DFT results

hybrid DFT (HSE06) run on ordered ZnS0.75Te0.25 (space group Cm, monoclinic) finished: lattice constant a = 26.02 Å, lattice constant b = 3.967 Å, lattice constant c = 6.860 Å
DFT (r2SCAN) run on Zr2InN (space group P63/mmc) finished: lattice constant a = 3.292 Å, lattice constant c = 14.90 Å; vs measured: a = 3.27, c = 14.83 Å (MAX phase)
hybrid DFT (HSE06) run on RbTlIn2Cl4 (space group P2/m, monoclinic), Cs on the Rb site, 1 in every 4 substituted finished: lattice constant a = 8.044 Å, lattice constant b = 4.645 Å, lattice constant c = 8.072 Å, mean distance from the doped site to its 6 nearest neighbours = 3.468 Å, change in volume per atom = 1.850 %
DFT (r2SCAN) run on SrInGeH (space group P3m1, trigonal) finished: lattice constant a = 4.433 Å, lattice constant c = 5.158 Å
rVV10 run on GeSb2SeTe3 (space group Cm, monoclinic), Li on the Ge site (next to 3 Te), 1 in every 6 substituted finished: lattice constant a = 7.411 Å, lattice constant b = 4.287 Å, lattice constant c = 27.51 Å, mean distance from the doped site to its 3 nearest neighbours = 2.820 Å, change in volume per atom = -0.714 %
DFT (r2SCAN) run on manganese aluminum (space group Pm-3m, cubic), Bi on the Mn site, 1 in every 16 substituted finished: lattice constant a = 3.071 Å, mean distance from the doped site to its 8 nearest neighbours = 2.838 Å, change in volume per atom = 3.987 %
DFT (r2SCAN) run on KCuBi2S4 (space group P21, monoclinic), Cd on the Cu site, 1 in every 4 substituted finished: lattice constant a = 4.141 Å, lattice constant b = 14.37 Å, lattice constant c = 7.165 Å, mean distance from the doped site to its 4 nearest neighbours = 2.546 Å, change in volume per atom = 2.579 %
DFT (r2SCAN) run on chalcopyrite MgSiP2 (space group I-42d) finished: lattice constant a = 5.713 Å, lattice constant c = 10.18 Å; vs measured: a = 5.718 Å (chalcopyrite, 298 K)
DFT (r2SCAN) run on potassium hexafluoroiridate(IV) (space group P-3m1, trigonal), Cs on the K site, 1 in every 6 substituted finished: lattice constant a = 5.854 Å, lattice constant c = 4.692 Å, mean distance from the doped site to its 12 nearest neighbours = 3.013 Å, change in volume per atom = 5.479 %
DFT (r2SCAN) run on LuCo2Ge2 (space group I4/mmm, tetragonal), Ta on the Lu site, 1 in every 5 substituted finished: lattice constant a = 3.836 Å, lattice constant c = 9.976 Å, mean distance from the doped site to its 16 nearest neighbours = 3.050 Å, change in volume per atom = -2.286 %
DFT (r2SCAN) run on ordered Ge0.25Si0.75 (space group P-4m2, tetragonal) finished: lattice constant a = 3.886 Å, lattice constant c = 16.47 Å
DFT (r2SCAN) run on CaPdZn11 (space group P-1, triclinic) finished: lattice constant a = 5.087 Å, lattice constant b = 6.698 Å, lattice constant c = 6.824 Å
DFT (r2SCAN) run on In2Al5P4Sb3 (space group Cm, monoclinic), Sn on the In site (next to 4 P), 10% Sn doping finished: lattice constant a = 13.87 Å, lattice constant b = 4.152 Å, lattice constant c = 12.46 Å, mean distance from the doped site to its 4 nearest neighbours = 2.683 Å, change in volume per atom = 0.306 %
DFT (r2SCAN) run on silver zinc tin sulfide (space group I-42m, tetragonal), O on the S site, 1 in every 16 substituted finished: lattice constant a = 5.429 Å, lattice constant c = 12.11 Å, mean distance from the doped site to its 4 nearest neighbours = 2.206 Å, change in volume per atom = -2.647 %
DFT (r2SCAN) run on hP12-tungsten diboride, Ga on the W site, 1 in every 16 substituted finished: lattice constant a = 3.004 Å, lattice constant c = 14.05 Å, mean distance from the doped site to its 10 nearest neighbours = 2.416 Å, change in volume per atom = 0.191 %
DFT (r2SCAN) run on Cd5ZnSe5Te (space group P1, triclinic), As on the Se site (site 2 of 5), 1 in every 10 substituted finished: lattice constant a = 4.279 Å, lattice constant b = 7.128 Å, lattice constant c = 11.51 Å, mean distance from the doped site to its 4 nearest neighbours = 2.549 Å, change in volume per atom = -0.298 %
hybrid DFT (HSE06) run on K2SnBr4 (space group C2/m, monoclinic) finished: lattice constant a = 14.86 Å, lattice constant b = 4.359 Å, lattice constant c = 9.191 Å, density = 3.364 g/cm³, mean distance to the nearest neighbour = 3.093 Å, β of the conventional cell = 121.1 °
DFT (r2SCAN) run on stannite-type Cu2HgSnSe4, vanadium on the Sn site, 1 in every 5 substituted finished: lattice constant a = 5.838 Å, lattice constant c = 11.43 Å, mean distance from the doped site to its 4 nearest neighbours = 2.403 Å, change in volume per atom = -1.400 %
DFT-PBEsol run on Zr3Fe (space group P4/mmm) finished: lattice constant a = 3.191 Å, lattice constant c = 7.332 Å
DFT-PBEsol run on Y2Pt3NiGe4 (space group C222, orthorhombic), La on the Y site, 1 in every 6 substituted (remark: doubtful: the k-mesh, or the interpolation on it, may be too coarse) finished: lattice constant a = 5.930 Å, lattice constant b = 5.921 Å, lattice constant c = 10.14 Å
DFT (r2SCAN) run on Hf6GaBi2 (space group P-62m, hexagonal) finished: lattice constant a = 7.595 Å, lattice constant c = 3.953 Å, density = 13.11 g/cm³, mean distance to the nearest neighbour = 2.836 Å, mean distance from Hf to its 11 nearest neighbours = 3.143 Å
DFT (r2SCAN) run on anti-CdI2-type dititanium oxide, H on the O site, 1 in every 9 substituted finished: lattice constant a = 2.959 Å, lattice constant c = 4.790 Å, mean distance from the doped site to its 6 nearest neighbours = 2.146 Å, change in volume per atom = -0.029 %
DFT (r2SCAN) run on Cd5ZnTe6 (space group Pm, monoclinic), P on the Te site (site 5 of 6), 1 in every 12 substituted finished: lattice constant a = 7.844 Å, lattice constant b = 4.498 Å, lattice constant c = 11.22 Å, mean distance from the doped site to its 4 nearest neighbours = 2.443 Å, change in volume per atom = -3.140 %
hybrid DFT (HSE06) run on Lu2TiO5 (space group Cmcm, orthorhombic) finished: lattice constant a = 4.003 Å, lattice constant b = 10.77 Å, lattice constant c = 10.31 Å, density = 7.136 g/cm³, mean distance to the nearest neighbour = 2.008 Å, shortest distance between two atoms = 1.845 Å